Computed values

crystal & space group & case & theory & (+/0) thermodynamic transition level above the valence band edge [eV] & donor ionization energy (+/0) [eV] \\
\hline
Cu2CdGeSe2S2 & C2 & Co on Cu's site & DFT-HSE06 & 0.99 & 0.21 \\